r2SCAN+rVV10 predicts that the Co adatom on single-layer 1T-HfS2 (remark: may depend on the cell and k-mesh) has a distance to the nearest S atom (at the easiest hop's saddle) of 2.15 Å, a height above the clean surface's outermost atom (at the easiest hop's saddle) of 0.91 Å, a Bader charge (at the easiest hop's saddle) of 0.63 e and a magnitude of its Hirshfeld spin moment (at the easiest hop's saddle) of 1.92 μB.
r2SCAN+rVV10 predicts that a single H adatom on a MoS2 monolayer has a distance to the nearest S atom (at its lowest site) of 1.39 Å, a height above the clean surface's outermost atom (at its lowest site) of 1.12 Å, a Bader charge (at its lowest site) of 0.03 e and a magnitude of its Hirshfeld spin moment (at its lowest site) of 0.08 μB.